First-principles data

crystal	space group	case	functional	mean NN distance [Å]	height difference between the highest and lowest nuclei in the film [Å]	shortest interatomic distance [Å]
(010) monoclinic AuCa2Pt surface	P2_1/m	8.8 Å thick layer	r²SCAN	2.852	6.586	2.781
(11-20) AlB2-type BaGa2 surface	-	17.5 Å thick layer	r²SCAN	2.852	15.78	2.422
(110) cubic AgAuSn surface	F-43m	11.3 Å thick layer	r²SCAN	2.756	9.537	2.717
(110) tetragonal ordered CuS0.5Te0.5 surface	I-42d	3.9 Å thick layer	r²SCAN	2.243	2.579	2.163